Formula	Space group	Case	Functional	Remark	Result
(100)-oriented HfNb<sub>2</sub>Si<sub>2</sub> surface	P4/mbm, #127	d<sub>slab</sub> = 3.4 Å	HSE06 hybrid DFT	-	density of states N(E) averaged over approximately E<sub>F</sub> ± 0.2 eV 1.157 states/eV per atom
LaScNi<sub>2</sub>Si<sub>2</sub>	P-3m1, #164	-	PET-OMat-S (machine-learned potential)	-	E<sub>form</sub> -0.81 eV/atom
Ge4Si	Cm	neutral Si vacancy (site 2 of 2), 50-atom cell, Ge-rich	MACE-MPA-0 (machine-learned potential)	-	E<sub>f</sub> 1.83 eV
RuCo2Ni2	C2/m	(100) surface, 3.6 Å film	HISS	-	net magnetic moment μ 1.67 μ_B/atom
Ca2AgSi3	Fmmm	Sn substituting for Si (site 2 of 2), 1 in 12	DFT-LDA	doubtful: it includes the strain energy of another functional's geometry	substitution energy E<sub>sub</sub> 0.50 eV
Cs3PtO4	I4/mmm	-	MACE-MPA-0 (machine-learned potential)	-	C44 5.91 GPa; Poisson's ratio (Voigt–Reuss–Hill average) 0.339; polycrystalline longitudinal elastic wave velocity v<sub>l</sub> 2.958 km s⁻¹; polycrystalline transverse sound velocity 1.459 km s⁻¹; Debye characteristic temperature from elastic data 168.1 K
Pt<sub>4</sub>CuSe<sub>8</sub>	R-3m, #166	substitutional phosphorus impurity at the selenium site (3-fold site), on 1 of 16 sublattice sites	BLYP	doubtful: it includes the strain energy of another functional's geometry	substitution energy E<sub>sub</sub> 0.49 eV
In<sub>3</sub>GaTeSe<sub>3</sub>	Pmn2<sub>1</sub>, #31	neutral antisite selenium on the gallium sublattice, calculated in a cell of 32 atoms	r²SCAN+D3(BJ)	-	cell spin magnetic moment 1 Bohr magnetons; max. atomic spin moment m<sub>s</sub> 0.418 Bohr magnetons
PtPdSe<sub>3</sub>S	Cm, #8	-	SevenNet-l3i5 (machine-learned potential)	doubtful: it includes the strain energy of another functional's geometry	E<sub>form</sub> -0.31 eV/atom
WMoSTe<sub>3</sub>	Pm, #6	-	DFT-LDA	-	density of states N(E) averaged over approximately E<sub>F</sub> ± 0.4 eV 0.341 states/eV per atom
Na2SnBr4	Cmmm	neutral Br vacancy (5-fold site), 28-atom cell	optB86b-vdW	-	cell spin magnetic moment 1.003 Bohr magnetons; max. atomic spin moment m<sub>s</sub> 0.416 Bohr magnetons
HfZr<sub>2</sub>TiO<sub>8</sub>	Imm2, #44	-	DFT-LDA	-	computed energy band gap 2.53 eV
Al5Se8	F-43m	-	PBEsol+D3	doubtful: it includes the strain energy of another functional's geometry	E<sub>form</sub> -0.77 eV/atom
WMo<sub>4</sub>S<sub>10</sub>	Cm, #8	-	optB88-vdW	-	harmonic average of the effective mass of holes over crystal directions 0.733 m₀
Ag3Cu	P4/nmm	-	r2SCAN meta-GGA	-	length of lattice vector a 2.871 Å; unit-cell edge length c 15.36 Å; calculated density 10.16 g/cm³; average nearest-neighbor distance 2.724 Å; minimum atomic pair distance r<sub>min</sub> 2.462 Å
Sc<sub>3</sub>AuO<sub>6</sub>	P-1, #2	-	HSE06 hybrid DFT	-	computed smallest direct gap 3.716 eV
AgAlSe<sub>2</sub> (silver aluminum selenide)	P-4m2, #115	-	HSE06 hybrid DFT	-	arithmetic mean of the Voigt and Reuss shear moduli 19.49 GPa; E<sub>VRH</sub> 52.52 GPa; C11 95.29 GPa; C12 26.77 GPa; C13 47.53 GPa; C33 82.54 GPa
Sn<sub>2</sub>Te<sub>5</sub>	C2/m, #12	-	SevenNet-l3i5 (machine-learned potential)	-	average volume per atom 34.8 Å³ per atom
In<sub>5</sub>AlAs<sub>4</sub>P<sub>2</sub>	P1, #1	-	HSE06 hybrid DFT	-	P–neighbour distance averaged over the 4 closest atoms 2.541 Å
Ca<sub>2</sub>MgS<sub>3</sub>	Immm, #71	-	HSE06 hybrid DFT	-	median energy of optical transitions 7.752 eV
(010)-oriented Zr<sub>2</sub>NiCu surface	P2<sub>1</sub>/m, #11	d<sub>slab</sub> = 8.3 Å	HSE06 hybrid DFT	-	computed energy band gap 0.00 eV
Co<sub>4</sub>Se<sub>5</sub>S<sub>3</sub>	R3, #146	-	DFT (PBEsol)	-	density of states N(E) averaged over approximately E<sub>F</sub> ± 0.4 eV 0.722 states/eV per atom; alloy formation enthalpy from the Pa-3 parent compounds CoS<sub>2</sub> and CoSe<sub>2</sub> 17.93 meV per atom
Ta5Mn	Cmmm	-	DFT-LDA	-	density of states N(E) averaged over approximately E<sub>F</sub> ± 0.4 eV 1.007 states/eV per atom
LaCu<sub>4</sub>Ga<sub>6</sub>	P-6m2, #187	neutral gallium-site vacancy (12-fold site), 33-atom host supercell, chemical potentials taken from the elemental phases	optB88-vdW	doubtful: it includes the strain energy of another functional's geometry	E<sub>f</sub> 0.31 eV